Calculated properties

At the PBEsol+SOC level, Ba2OsCoO6 (Fm-3m, #225) (remark: not the ground state) shows a total magnetic moment per atom of 0.38 μB per atom.
At the HSE06+D3(BJ) level, C10H8Br2Fe (P2_1, #4) shows a lowest zone-center optical phonon frequency (negative if imaginary) of 25.34 cm⁻¹.